Calculations on Cr_Si in 3C-silicon carbide (net spin 1 μB at charge +1 and 2 μB at charge 0) with HSE06 + one-dimensional multiphonon theory (remark: other routes probably dominate; such values missed their lab check badly, and real capture can be far faster) yield a direct MPE hole capture cross section at room temperature (initial charge 0) of 2.3e-22 cm², a direct MPE hole capture cross section at 150 K (initial charge 0) of 3.3e-22 cm², a direct MPE hole capture cross section at 450 K (initial charge 0) of 1.8e-22 cm², a direct multiphonon hole capture coefficient at room temperature for the defect in charge state 0 of 2e-15 cm³/s and an apparent activation energy E_σ for hole capture at charge 0, from the cross-section near 300 K of -0.01 eV.
With HISS + one-dimensional multiphonon theory with HSE06 coupling, we obtain for the Si_Hf-Si_Hf associate in baddeleyite-type hafnium oxide (net spin 1 μB at charge -1 and 0 μB at charge -2) (remark: one charge is never the lowest (negative U); such values missed their lab check badly, and real capture can be far faster) an electron capture cross-section σ_n at room temperature via direct multiphonon emission, defect charge q = -1 before capture of 7.5e-17 cm².
With HSE06 + one-dimensional multiphonon theory, we obtain for the B_Si-O_N associate in beta-silicon nitride (on the N site with 3 Si neighbours at a mean 1.73 Å, net spin 0 μB at charge 0 and 1 μB at charge -1) (remark: one charge is never the lowest (negative U); such values missed their lab check badly, and real capture can be far faster) an electron capture cross-section σ_n at room temperature via direct multiphonon emission, defect charge q = 0 before capture of 5.6e-17 cm², an electron capture cross-section σ_n at 150 K via direct multiphonon emission, defect charge q = 0 before capture of 2.3e-17 cm², an electron capture cross-section σ_n at 450 K via direct multiphonon emission, defect charge q = 0 before capture of 1.4e-16 cm², a C_n (300 K, direct multiphonon capture, defect charge q = 0 before capture) of 7.7e-10 cm³/s and an activation energy of the electron capture cross-section near 300 K, charge state 0 of 0.06 eV.